How well do first-principles methods describe Pu2O3 (Ia-3)?

### Density
| source | value | notes |
|---|---|---|
| DFT (r2SCAN) | 10.7 g/cm³ | calculated |
| r²SCAN+U | 10.53 g/cm³ | calculated |
| measured | 10.2 g/cm³ | cubic, theoretical density |
| measured | 10.67 g/cm³ | α, body-centred cubic, X-ray density for Pu atomic weight 244 |
| measured | 10.5 g/cm³ | cubic, 298 K |